## Sc₆Rh₅Zn in No. 71
r²SCAN results
heat of formation: -0.94 eV atom⁻¹

## NiTa3S6 in P6322
r²SCAN results
average QTAIM charge of Ni: 0.79 e
average QTAIM charge of Ta: 1.72 e
average QTAIM charge of S: -0.99 e

## Rb₂Rh₃S₄ in No. 69
r²SCAN results
shortest Rh–S bond length: 2.33 Å
shortest Rb–S bond length: 3.49 Å

## NbPt₆Sn in No. 123
r²SCAN results
absorptive part of the interband relative permittivity at 3 eV: 24
absorptive part of the interband relative permittivity at 5 eV: 8.6

## Hf₄C₂SbP in No. 187
r²SCAN results
electric field gradient (EFG) Vzz at carbon nuclei: 0.17 ×10²¹ V/m²
C-site field-gradient asymmetry parameter: 0.00
electric field gradient (EFG) Vzz at antimony nuclei: -19.6 ×10²¹ V/m²
Sb-site field-gradient asymmetry parameter: 0.00
magnitude of the Sb quadrupole coupling constant: 258 MHz
highest ν_NQR(Sb): 77.4 MHz

## YSc₂RhPd₂Sn₃ in No. 38
r²SCAN results
mean atomic volume: 19.9 Å^3/atom

## Sc₈Sb in No. 139
r²SCAN results
ρλ figure of merit along the worst transport axis: 29.2 ×10⁻¹⁶ Ω m²

## Cs₂PtAs₂S₆ in No. 147
r2SCAN+rVV10 results
E_hull: 17 meV atom⁻¹
atomization energy per atom: 3.63 eV atom⁻¹
calculated density: 4.61 g/cm³
E_form (SOC): -0.703 eV atom⁻¹

## KPuTe₄ in No. 125
r2SCAN+rVV10 results
mean atomic volume: 34.3 Å^3/atom

## RhSn₂ in No. 64
r²SCAN results
stiffness matrix element C44: 50.2 GPa
stiffness matrix element C55: 50.8 GPa
stiffness matrix element C66: 51.5 GPa

## PbNi(SeO3)2 in Pnma
r2SCAN+U shifted to the HSE06 gap results
direct absorption onset at α = 1 μm⁻¹: 4.77 eV
theoretical offset of the absorption onset above the band gap: 0.24 eV
direct absorption onset at α = 10 μm⁻¹: 5.10 eV
α_direct at λ = 589 nm: 0.00 per μm
ideal solar cell efficiency for a 0.5 μm thick absorber with direct absorption only: 0.0 %

## BaFeZnGa₂ in No. 123
r²SCAN results
ρλ figure of merit along the worst transport axis: 114 ×10⁻¹⁶ Ω m²

## Y₃Au in No. 63
r²SCAN results
N(EF) with SOC: 0.87 per eV per atom

## LaBiSe in No. 129
r2SCAN+rVV10 results
magnitude of the Bi quadrupole coupling constant: 939 MHz
highest ν_NQR(Bi): 156 MHz
electric field gradient (EFG) Vzz at selenium nuclei: -6.17 ×10²¹ V/m²
Se-site field-gradient asymmetry parameter: 0.00

## C7H4N3OTl in P-1
r2SCAN+rVV10 results
shear modulus μ: 5.8 GPa
elastic modulus: 15.6 GPa
Poisson's ratio ν: 0.34
calculated density: 3.13 g/cm³
inverse volume compressibility: 15.2 GPa
elastic anisotropy index Aᵁ: 4.6

## KCr₂TiO₈ in No. 12
r2SCAN+U results
local magnetic moment on Cr: 0.40 μB
local magnetic moment on Ti: 0.19 μB

## In₃Ga₈Sn in No. 156, 119Sn nuclear gamma resonance (NGR) spectrum
r²SCAN results
Sn isomer shift relative to CaSnO₃ or SnO₂: 3.03 mm/s
QS(Sn): 0.31 mm/s
electric field gradient (EFG) Vzz at tin nuclei: -3.76 ×10²¹ V/m²
Sn-site field-gradient asymmetry parameter: 0.00

## Li4ZnBr6 in Cc
r2SCAN+rVV10 results
effective mass of electrons at an angle of 9° to the normal of the ab plane: 0.33 m_e
effective electron mass in the b direction: 0.41 m_e
electron effective mass along a direction 9° from [100]: 0.43 m_e

## Ta₂CoRh in No. 123
r²SCAN results
Ta 5d PDOS at EF (states/eV/Ta atom): 0.78
Co 3d PDOS at EF (states/eV/Co atom): 0.31
Rh 4d PDOS at EF (states/eV/Rh atom): 0.33

## Sr₂NiZn₆Ga in No. 166
r²SCAN results
width of the hyperbolic region: 0.00 eV
average interband dielectric loss factor ε″ over the 800–2500 nm band: 44

## V₂FeAl in No. 139
r²SCAN results
average spin moment per Fe atom including induced moments: 2.28 μB

## V₂ZnC in No. 160
r²SCAN results
bulk modulus: 173 GPa

## Ir₂PdZn₄ in No. 139
r²SCAN results
absorption cross section per unit volume of a small sphere in water from 400 to 700 nm: 19 μm²/μm³
absorption cross section per unit volume of a small sphere in water from 700 to 1350 nm: 5.0 μm²/μm³

## TiMnGa in No. 194
r²SCAN results
real part of the relative permittivity at 633 nm: 1.1
imaginary relative permittivity (2nk) at 633 nm: 23

## BaMg₂IrIn in No. 123
r²SCAN results
L*: 72
CIELAB red-green coordinate a*: -3
CIELAB b*: -5
C* (CIELAB color): 6

## La₂Pt₄In₃Ge in No. 115
r²SCAN results
mean atomic volume: 22.2 Å^3/atom

## reidite-type hafnium(IV) silicate
HSE06 results
theoretical minimum direct band gap: 6.89 eV
bandgap calculated with spin–orbit coupling (SOC): 6.71 eV
theoretical minimum vertical band gap in the presence of SOC: 6.87 eV
lab value: HfSiO4 (amorphous): band gap 6.0 eV

## Tl₄CdU₃O₁₂ in No. 229
r²SCAN results
heat of formation: -2.40 eV atom⁻¹

## C₂₀H₁₆N₂O₂ in No. 2
r2SCAN+rVV10 results
energy separation ΔE to the next valence band: 0.24 eV

## Ca₂Pt₄CuAs₃ in No. 115
r²SCAN results
R at λ = 450 nm: 46 %
R at λ = 550 nm: 46 %
R at λ = 633 nm: 47 %
R at λ = 650 nm: 47 %

## FeAgSb₆ in No. 12
r2SCAN+rVV10 results
average QTAIM charge of Fe: -0.07 e
average QTAIM charge of Ag: -0.23 e
average QTAIM charge of Sb: 0.05 e

## NiRh₄Ga₃ in No. 47
r²SCAN results
real part of the relative permittivity at 633 nm: 1.3
imaginary relative permittivity (2nk) at 633 nm: 25